{"formula": "rhombohedral Na6ZnGa2", "sg": "R-3m", "xc": "LDA", "mean density of states in a window of roughly ±0.2 eV centred on EF [states/eV per atom]": 0.387}
{"formula": "cubic TiRu", "sg": "Pm-3m", "case": "using the HfRu cell parameters", "xc": "LDA+SOC", "mean density of states in a window of roughly ±0.2 eV centred on EF [states/eV per atom]": 0.283, "mean Fermi velocity ⟨vF⟩ [10⁵ m/s]": 5.913}
{"formula": "wurtzite NiO", "case": "using the ZnO cell parameters", "xc": "PBEsol", "mean density of states in a window of roughly ±0.2 eV centred on EF [states/eV per atom]": 0.930, "mean Fermi velocity ⟨vF⟩ [10⁵ m/s]": 1.988, "spin polarization around the Fermi energy [%]": -67.17, "maximum spin magnetic moment on a single atom [Bohr magnetons]": 1.498, "lab value": "unstrained NiO (NaCl type): ordered moment 1.8 μB (for Ni, low temperature, neutron diffraction)"}
{"formula": "cubic LiYCu4", "sg": "F-43m", "case": "-2.25% uniaxial deformation along [110]", "xc": "LDA", "mean density of states in a window of roughly ±0.2 eV centred on EF [states/eV per atom]": 0.558, "strain energy Es [meV/atom]": 2.486, "applied uniaxial stress (σ > 0 for tension) [GPa]": -2.873}
{"formula": "FeCo2Pt", "sg": "Pmmm", "xc": "PBEsol", "mean density of states in a window of roughly ±0.2 eV centred on EF [states/eV per atom]": 0.989, "mean Fermi velocity ⟨vF⟩ [10⁵ m/s]": 2.973, "spin polarization around the Fermi energy [%]": -54.40, "maximum spin magnetic moment on a single atom [Bohr magnetons]": 2.655}
{"formula": "orthorhombic RuCo3Cu2", "sg": "Pmmm", "xc": "PBEsol", "mean density of states in a window of roughly ±0.2 eV centred on EF [states/eV per atom]": 1.046, "spin polarization around the Fermi energy [%]": -47.24, "maximum spin magnetic moment on a single atom [Bohr magnetons]": 1.748}
{"formula": "Ru2RhNi", "sg": "P2/m", "case": "on the lattice of Ru2CoNi", "xc": "LAK", "mean density of states in a window of roughly ±0.2 eV centred on EF [states/eV per atom]": 1.456, "mean Fermi velocity ⟨vF⟩ [10⁵ m/s]": 2.542}
{"formula": "monoclinic Fe6ZnSn", "sg": "P2/m", "xc": "TPSS", "mean density of states in a window of roughly ±0.2 eV centred on EF [states/eV per atom]": 0.675, "spin polarization around the Fermi energy [%]": -39.29, "maximum spin magnetic moment on a single atom [Bohr magnetons]": 2.634}
{"formula": "ZrNbCN", "sg": "R3m", "case": "+1% uniaxial strain along [11-20]", "xc": "PBEsol", "mean density of states in a window of roughly ±0.2 eV centred on EF [states/eV per atom]": 0.331, "mean Fermi velocity ⟨vF⟩ [10⁵ m/s]": 6.707, "strain energy Es [meV/atom]": 1.414, "applied uniaxial stress (σ > 0 for tension) [GPa]": 4.098}
{"formula": "GeMo2SnTe6", "sg": "R3", "case": "-1.5% biaxial strain in the (0001) plane, other dimensions held", "xc": "rev-vdW-DF2", "mean density of states in a window of roughly ±0.2 eV centred on EF [states/eV per atom]": 0.483, "spin polarization around the Fermi energy [%]": 65.77, "maximum spin magnetic moment on a single atom [Bohr magnetons]": 1.857, "strain energy Es [meV/atom]": 4.714, "average in-plane normal stress (+ tensile, − compressive) [GPa]": -1.736}
{"formula": "tetragonal BaNi2GeIn", "sg": "I4mm", "xc": "r2SCAN", "mean density of states in a window of roughly ±0.2 eV centred on EF [states/eV per atom]": 0.542}
{"formula": "tetragonal SMoO6", "sg": "P4/mmm", "case": "under 5 GPa", "xc": "PBE", "mean density of states in a window of roughly ±0.2 eV centred on EF [states/eV per atom]": 0.413}
{"formula": "rhombohedral GaAlNSb", "sg": "R3m", "case": "under 4 GPa", "xc": "PBEsol", "mean density of states in a window of roughly ±0.2 eV centred on EF [states/eV per atom]": 0.237}
{"formula": "trigonal Ta3NbC2N2", "sg": "P3m1", "case": "-1% uniaxial deformation along [0001]", "xc": "LDA", "mean density of states in a window of roughly ±0.2 eV centred on EF [states/eV per atom]": 0.611}
{"formula": "β-tin Si", "sg": "I41/amd", "xc": "r2SCAN", "mean density of states in a window of roughly ±0.2 eV centred on EF [states/eV per atom]": 0.329, "mean Fermi velocity ⟨vF⟩ [10⁵ m/s]": 13.14, "Hill-averaged shear modulus GH [GPa]": 52.07, "Young's modulus E in the Hill approximation [GPa]": 134.8, "total energy with respect to the Cmcm structure [meV/atom]": 324.4, "VRH Poisson's ratio": 0.295, "lab value": "Si (Fd-3m): shear modulus 66.6 GPa (isotropic aggregate from single-crystal data), Poisson's ratio 0.28 (298 K); Si (phase not stated): Young's modulus 160 GPa (polycrystal, microscale structure)"}
{"formula": "Ru3Rh", "sg": "P-6m2", "case": "-1% biaxial strain in the (0001) plane", "xc": "WC", "mean density of states in a window of roughly ±0.2 eV centred on EF [states/eV per atom]": 0.885, "mean Fermi velocity ⟨vF⟩ [10⁵ m/s]": 5.280}